First-principles data

## cubic Ir (#225), Ag randomly substituted for Ir, 2.9 defects per 100 lattice sites
DFT (PBEsol) results
RMS atomic displacement from lattice sites: 0.02 Å
max. principal strain vs. ideal crystal of equal volume, any cell, ±2 % points: 0.1 %